Calculated properties

| crystal | symmetry | theory | ⟨V_Bader⟩(Ca) [Å³] | ⟨V_Bader⟩(Rh) [Å³] | ⟨V_Bader⟩(P) [Å³] |
|---|---|---|---|---|---|
| orthorhombic RhCa₂P | Amm2, #38 | r²SCAN | 15.1 | 31.5 | 29.7 |